First-principles data

Q: What does r2SCAN+SOC give for AgCu<sub>2</sub>Bi<sub>4</sub> (R-3m) (under 6 GPa)?
A: The density of states within about 0.2 eV of the Fermi energy is 0.410 states/eV per atom.

Task: estimate the optB88-vdW result for Au<sub>4</sub>Li<sub>3</sub> (Immm).
Answer: density of states within about 0.2 eV of the Fermi energy 0.236 states/eV per atom

Task: estimate the PBEsol result for UNiP<sub>2</sub> (P4/nmm).
Answer: density of states within about 0.2 eV of the Fermi energy 1.290 states/eV per atom, spin polarisation near the Fermi level 63.89 % and max. atomic spin moment m<sub>s</sub> 1.070 μ_B

Task: estimate the TM result for Nb<sub>5</sub>Pb (Cmmm).
Answer: density of states within about 0.2 eV of the Fermi energy 0.845 states/eV per atom

Task: estimate the PBEsol result for AlMo<sub>5</sub>W<sub>3</sub> (Imm2).
Answer: density of states within about 0.2 eV of the Fermi energy 0.505 states/eV per atom

Task: estimate the TM result for MoWGe4 (Cmmm) (at 12 GPa).
Answer: density of states within about 0.2 eV of the Fermi energy 0.179 states/eV per atom

Q: What does r2SCAN give for Ba2Li6In (P-3m1)?
A: The density of states within about 0.2 eV of the Fermi energy is 0.493 states/eV per atom.

Task: estimate the PBEsol result for Hf3Ni3Ge2Si (P-62m) (+3.6% biaxial strain in the (10-10) plane, other dimensions held).
Answer: density of states within about 0.2 eV of the Fermi energy 0.527 states/eV per atom, elastic strain energy 43.27 meV/atom and mean biaxial stress (tension positive) 12.16 GPa

Task: estimate the PBEsol result for diiron carbide (I4/mcm).
Answer: density of states within about 0.2 eV of the Fermi energy 0.892 states/eV per atom, spin polarisation near the Fermi level -31.10 % and max. atomic spin moment m<sub>s</sub> 1.694 μ_B

Task: estimate the HSE06 result for Heusler ZrPd<sub>2</sub>In.
Answer: density of states within about 0.2 eV of the Fermi energy 0.515 states/eV per atom and average v<sub>F</sub> 5.398 10⁵ m/s

Q: What does LDA give for ScGeSe<sub>3</sub> (Cmc2<sub>1</sub>)?
A: The density of states within about 0.2 eV of the Fermi energy is 0.284 states/eV per atom.

Q: What does r2SCAN+D3(BJ) give for Nb<sub>3</sub>S<sub>4</sub>Se<sub>2</sub> (P3m1) (constrained to the Re<sub>3</sub>S<sub>4</sub>Se<sub>2</sub> lattice)?
A: The density of states within about 0.2 eV of the Fermi energy is 0.853 states/eV per atom.

Task: estimate the PBEsol result for CoAl<sub>2</sub> (I4/mmm).
Answer: density of states within about 0.2 eV of the Fermi energy 0.518 states/eV per atom, average v<sub>F</sub> 3.047 10⁵ m/s, Hill shear modulus 69.37 GPa, Hill-averaged Young's modulus 180.8 GPa, C11 184.9 GPa and C12 159.2 GPa

Q: What does r2SCAN+SOC give for CaLaY2Te4 (P2/m) (+1.6% uniaxial strain along [001])?
A: The density of states within about 0.2 eV of the Fermi energy is 0.528 states/eV per atom.

Q: What does PBEsol give for VFe<sub>2</sub>Pd<sub>6</sub> (Fmmm) ([001] axis strained uniaxially by -3%) (remark: doubtful)?
A: The density of states within about 0.2 eV of the Fermi energy is 0.785 states/eV per atom, the spin polarisation near the Fermi level is -45.01 %, the max. atomic spin moment m<sub>s</sub> is 2.863 μ_B, the elastic strain energy is 5.145 meV/atom and the uniaxial stress (+ tensile, − compressive) is -3.882 GPa.

Q: What does optPBE-vdW give for Sc<sub>3</sub>HfAg<sub>4</sub> (P4/mmm)?
A: The density of states within about 0.2 eV of the Fermi energy is 1.057 states/eV per atom.